K2RuBr6 [Fm-3m], Cl substituting for Br, 1 in 24
functional: PBEsol
density of electronic states g(E) within roughly 0.4 eV on either side of the Fermi level: 0.470 states/eV per atom
spin polarisation of the electronic states near the Fermi level: -69.50 %
M_tot per cell: 8 μ_B
maximum site-projected spin moment: 1.333 μ_B

LaScP [I4/mmm]
functional: HSE03
density of electronic states g(E) within roughly 0.4 eV on either side of the Fermi level: 0.946 states/eV per atom

orthorhombic barium gold silicide Ba2Au3Si [Pmm2], neutral antisite Si on the Au sublattice (next to 3 Au), 24-atom cell
functional: HSE06
density of electronic states g(E) within roughly 0.4 eV on either side of the Fermi level: 0.418 states/eV per atom

1T-TaS2 [P-3m1], Hf incorporated on the Ta sublattice, 1 in 9
functional: HSE06+D3(BJ)
density of electronic states g(E) within roughly 0.4 eV on either side of the Fermi level: 0.334 states/eV per atom

CuAl2-type Ta2Ni [I4/mcm]
functional: rMS-RPBEl
density of electronic states g(E) within roughly 0.4 eV on either side of the Fermi level: 0.902 states/eV per atom

Mo12NiPtGa2 [Fm-3]
functional: PBEsol
density of electronic states g(E) within roughly 0.4 eV on either side of the Fermi level: 0.717 states/eV per atom
energy relative to the composition-weighted average of Mo6PtGa and Mo6NiGa in their Pm-3 forms: -0.896 meV atom⁻¹

rhombohedral calcium yttrium sulfide Ca5Y3S8 [R-3m]
functional: HSE06
density of electronic states g(E) within roughly 0.4 eV on either side of the Fermi level: 0.231 states/eV per atom

monoclinic Mo2HfTaC2N2 [C2/m]
functional: HSE06
density of electronic states g(E) within roughly 0.4 eV on either side of the Fermi level: 0.341 states/eV per atom